DFT results

| Formula | Case | Functional | Remark | Result |
|---|---|---|---|---|
| the gas-phase dissociative ionization e⁻ + SnH2Et2 → SnHEt2⁺ + H + 2 e⁻ | - | r2SCAN-D4//ωB97X-D3(BJ) | not checked against measurements | thermochemical threshold energy at 0 K 9.68 eV |
| amorphous TiO2 with 4.1 OH per nm² | reaction MoCl5 → MoCl4* + Cl* at a full inhibitor layer of bis(dimethylamino)dimethylsilane (bound by SiMe2(NMe2)2 + H* → SiC4H12N* + C2H7N; 2.0 per nm²), less one molecule per cell,, 1.46 nm² cell | rev-vdW-DF2//r2SCAN+rVV10 | not checked against measurements; a product has no bond to the surface, and might desorb; one patch of a glass that a learned potential made | reaction energy (from the separated reactants to the adsorbed products) -1.52 eV |
| cubic GaSb | Ru_{Ga} | r2SCAN+rVV10 with HSE06 band edges | an unsure finite-size correction; unreliable, as a larger cell changes the relaxation energy greatly | relaxation energy (electron capture at charge +1) 0.17 eV; mean phonon energy (electron capture at charge +1) 17 meV |
| (101) surface of α-cristobalite SiO₂ at a coverage of 4.9 NH₂ nm⁻² | butanethiol adsorbed, 1.63 nm² cell | HSE06-D3(BJ)//r2SCAN+rVV10 | not checked against measurements; the slab has a lower form; the surface is metastable, as it has a lower form | molecular adsorption energy (negative if bound) -0.72 eV |
| the reaction Mo((CH3)3CN)2(N(CH3)2)2(g) + 2 NH3(g) → Mo(s) + 3 HN(CH3)2(g) + 3 CH3NCH2(g) | - | RPBE//rev-vdW-DF2 | this method missed its lab check, putting depositions too far uphill | electronic reaction energy 3.55 eV; reaction free energy with each gas at 1 bar (200 °C) 0.92 eV; reaction free energy with each gas at 1 bar (300 °C) 0.42 eV; reaction free energy with each gas at 1 bar (400 °C) -0.07 eV |
| amorphous mixed oxide of indium, gallium and zinc in the atomic proportions 3:1:1 | In atom (neighbours O at 2.07, 2.12 and 2.15 Å; nearest metal Ga at 3.15 Å; 1.52 Å from the defect) with the most spin in its sphere at an O vacancy (charge +1; the missing O was bonded to 2 In and 1 Zn; nearest metals In at 1.5 Å, In at 2.5 Å, Zn at 2.7 Å, Ga at 3.2 Å and In at 3.5 Å) | LAK on r2SCAN geometries | not checked against measurements; a learned potential made the glass; the isotropic part lacks core polarization; this form is never the stable one in HSE06 | isotropic ¹¹⁵In hyperfine coupling 6808 MHz; principal ¹¹⁵In hyperfine value (smallest in size) 6697 MHz; principal ¹¹⁵In hyperfine value (middle in size) 6703 MHz; principal ¹¹⁵In hyperfine value (largest in size) 7024 MHz |
| the gas-phase ligand exchange SiH2I2 + AlCl3 → SiHClI2 + AlHCl2 | - | transition-state theory with Eckart tunneling on CCSD(T)//ωB97X-D3(BJ) | not checked against measurements; its basis overbinds saddles with such heavy atoms, so the barrier is probably too low | log10 of the rate constant in cm³ molecule⁻¹ s⁻¹ (100 °C, high-pressure limit) -25.3; log10 of the rate constant in cm³ molecule⁻¹ s⁻¹ (200 °C, high-pressure limit) -23.2; log10 of the rate constant in cm³ molecule⁻¹ s⁻¹ (300 °C, high-pressure limit) -21.9; log10 of the rate constant in cm³ molecule⁻¹ s⁻¹ (400 °C, high-pressure limit) -20.9 |
| gas-phase reaction AlMe(NH2)2 → AlMe(NH2) + NH2 | - | ωB97M-V//PBE0-D3(BJ) | not checked against measurements | bond dissociation enthalpy at 298 K 460.2 kJ/mol; Gibbs energy of reaction at 298 K and 1 bar 411 kJ/mol; Gibbs energy of reaction at 500 K and 1 bar 378 kJ/mol; Gibbs energy of reaction at 700 K and 1 bar 346 kJ/mol |
| beta-Si₃N₄ | Ti_{Si}, charge -1, spin 1/2, about Cs symmetry, nucleus: Si with 4 N at 1.67 to 1.74 Å, 2.99 Å from the atom with the most spin, mean of 2 alike | PBEsol on HSE06 geometries | the isotropic part lacks core polarization | isotropic ²⁹Si hyperfine coupling a -50.2 MHz; axial ²⁹Si hyperfine coupling b (A∥ = a + 2b) -2.12 MHz |
| aqueous half-reaction [Ce(C2H4O2)(OH)(H2O)7]³⁺ + e⁻ ⇌ [Ce(C2H3O2)(H2O)7]²⁺ + H2O | ligand, in any protonation state: acetate | PBE0-D3(BJ)/SMD//B3LYP-D4 with 12 explicit outer waters | the method's mean absolute error on like measurements is 0.19 V | standard reduction potential vs SHE 2.02 V |
| an SnS-type monolayer of SnS | at -2% strain along the armchair axis with the other axis held, relaxed from a polar start | HSE06 on r2SCAN+rVV10 geometries | not checked against measurements | in-plane 2D polarization 314 pC/m; effective charge of a metal atom over its polar displacement 4.4 e |
| hydrogenated amorphous silicon carbonitride (a-SiCN:H, 39 at.% H, Si₃₆N₂₂C₂₈H₅₄ cell) | reaction Si-C + HCl → Si-Cl + H-C of one molecule with one Si-C bond, at one 1.85 Å bond picked as typical, with the attacked Si bonded to 1 H, 1 N and 2 C, and the leaving C to 1 H and 3 Si at angles of 106°, 110° and 116° to the bond | rev-vdW-DF2 on r2SCAN+rVV10 geometries | the same calculation in r2SCAN+rVV10 missed its lab check on reaction energies; the glass is a bond-switching model | reaction energy (from the free gas and the empty glass, negative if favourable) 0.87 eV |